DFT results

Within ωB97X-D3(BJ), the vapor-phase conversion of MoO2(C2H5)Cl and Zn(C2H5)2 into MoO2(C2H5)2 and Zn(C2H5)Cl by exchange of ligands is found to have a Mo-C distance (new bond in the first product) of 2.10 Å, a Mo-C Mayer bond order (new bond in the first product) of 0.99, a Hirshfeld charge on the Mo in the first product of 0.87 e, a Zn-Cl distance (new bond in the second product) of 2.11 Å, a Zn-Cl Mayer bond order (new bond in the second product) of 1.02 and a Hirshfeld charge on the Zn in the second product of 0.50 e.